First-principles data

At the PET-OMat-S (machine-learned potential) level, a neutral Ga-site vacancy (site 5 of 5) in trigonal ordered Ga₀.₆₂₅Al₀.₃₇₅N (space group P3m1, trigonal) (48-atom supercell, referenced to the pure elements) shows an energy of formation of 7.0 eV. At the PBE level, a neutral H interstitial defect in trigonal AlSb (aluminum antimonide) (space group P3m1, trigonal) ((0001) biaxial strain ε = +2.25%, 36-atom cell, Sb-rich limit) (remark: doubtful: it includes the strain energy of another functional's geometry) shows an energy of formation of 1.4 eV. According to r2SCAN, neutral antisite Ru on the Mg sublattice in tetragonal MgRuSn₄ (space group I4/mcm, tetragonal) (24-atom supercell, referenced to the pure elements) has an energy of formation of 1.1 eV. At the r2SCAN level, neutral antisite B on the As sublattice in cubic boron arsenide (in the arsenic-rich limit, using a cell of 32 atoms) shows an energy of formation of 3.0 eV. According to MACE-MPA-0 (machine-learned potential), neutral antisite Pb on the Sb sublattice in monoclinic PbSb₂O₃S₃ (space group Cm, monoclinic) (27-atom supercell, referenced to the pure elements) has an energy of formation of 1.6 eV. According to PBE, neutral antisite As on the Ga sublattice in trigonal InGaSbAs (space group P3m1, trigonal) (36-atom supercell, referenced to the pure elements) has an energy of formation of 1.3 eV. At the LDA level, a neutral W-site vacancy (next to 6 Ge and 4 Si) in orthorhombic ordered WGe₀.₇₅Si₁.₂₅ (space group Amm2, orthorhombic) (24-atom supercell, referenced to the pure elements) (remark: doubtful: it includes the strain energy of another functional's geometry) shows an energy of formation of 2.7 eV. According to PBEsol, a neutral O-site vacancy (site 1 of 2) in rhombohedral InGa₂AlO₆ (space group R3, rhombohedral) (40-atom supercell, referenced to the pure elements) has an energy of formation of 4.2 eV. At the PBEsol level, a neutral In-site vacancy (site 3 of 3) in rhombohedral BiIn₃O₆ (space group R3, rhombohedral) (30-atom supercell, referenced to the pure elements) shows an energy of formation of 5.2 eV. According to PBE, a neutral N-site vacancy (site 4 of 4) in monoclinic Mg₂GeSiN₄ (space group Pc, monoclinic) (32-atom supercell, referenced to the pure elements) has an energy of formation of 3.9 eV. According to PET-MAD-S 1.6 (machine-learned potential), a neutral Cu-site vacancy in gamma-copper(I) iodide (in the copper-rich limit, using a cell of 32 atoms) has an energy of formation of -0.6 eV. According to PBEsol, a neutral Zr-site vacancy in tetragonal ordered Zr₀.₅Ti₀.₅O₂ (space group I4̄m2, tetragonal) (-1% biaxial (001) strain, 30-atom supercell, elemental reference states) has an energy of formation of 16.4 eV. According to r2SCAN, a neutral Y-on-In antisite in YScInN3 (space group P3m1) (24-atom cell, from the pure elements) has an energy of formation of -3.8 eV. According to SevenNet-l3i5+D3(BJ) (machine-learned potential), a neutral Li interstitial defect in beta-silicon nitride (in the nitrogen-rich limit, using a cell of 42 atoms) has an energy of formation of -1.2 eV. According to PBEsol, a neutral Si vacancy (site 2 of 5) in TiSi5C6 (space group P3m1) (48-atom cell, from the pure elements) has an energy of formation of 6.9 eV. At the LDA level, neutral antisite Hf on the Ti sublattice in orthorhombic Hf₂AlTiC₄ (space group Pmmm, orthorhombic) (32-atom supercell, referenced to the pure elements) shows an energy of formation of -0.3 eV. According to PBE+D3(BJ), a neutral C interstitial defect in hexagonal CaGa₂ (space group P6₃/mmc, hexagonal) (in the gallium-rich limit, using a cell of 24 atoms) (remark: doubtful: it includes the strain energy of another functional's geometry) has an energy of formation of 2.4 eV. According to SevenNet-0 (machine-learned potential), a neutral native P interstitial in cubic indium phosphide (space group F4̄3m, cubic) (in the indium-rich limit, using a cell of 32 atoms) has an energy of formation of 2.8 eV. According to r2SCAN, a neutral C-site vacancy (next to 4 Zr) in trigonal ZrSiC₂ (space group P3m1, trigonal) (32-atom supercell, referenced to the pure elements) has an energy of formation of 1.8 eV. At the PBE level, a neutral S vacancy (site 2 of 3) in HfZrS3Se (space group P3m1) (24-atom cell, from the pure elements) (remark: doubtful: it includes the strain energy of another functional's geometry) shows an energy of formation of 4.2 eV. At the PET-OMAD-S (machine-learned potential) level, neutral antisite S on the Se sublattice (site 2 of 2) in trigonal Pt₂SSe₂Te (space group P3m1, trigonal) (24-atom supercell, referenced to the pure elements) (remark: doubtful: it includes the strain energy of another functional's geometry) shows an energy of formation of 0.1 eV. At the PET-OMat-S (machine-learned potential) level, a neutral C-on-Ge antisite (site 1 of 2) in Si2CGe (space group P3m1) (32-atom cell, from the pure elements) shows an energy of formation of -1.0 eV. At the optB88-vdW level, a neutral Li interstitial defect in hexagonal K₆MgO₄ (space group P6₃mc, hexagonal) (44-atom supercell, referenced to the pure elements) (remark: doubtful: it includes the strain energy of another functional's geometry) shows an energy of formation of 1.2 eV. At the PBE level, a neutral Te-site vacancy (site 2 of 3) in a sheet of Bi₂Sb₂S₃Te₃ (20-atom supercell, referenced to the pure elements) shows an energy of formation of 1.6 eV.